[PBEsol] Pd6Co [C2/m], with the lattice vectors of Pd6Pt: DOS near E_F (about ±0.2 eV) = 1.402 states/eV per atom, spin polarisation of the electronic states near the Fermi level = -54.38 %, maximum local spin moment = 2.220 Bohr magnetons